DFT results

1. Al in Fm-3m, cleavage through a sheet of Co on Al sites in the (111) plane, 3.63 Co per nm² or 1 per 4 primitive cells of the plane, neutral cell, cut between atomic planes 2.30 Å apart: PBEsol on rescaled r2SCAN geometries (remark: the same calculation in r2SCAN missed its lab check; may be of another magnetic state) change in relaxed ideal work of fracture per Co atom (energy at the new surface minus that in the bulk, negative if embrittling) 0.37 eV, relative change in relaxed W$_{sep}$ vs. the pure crystal 10.7 %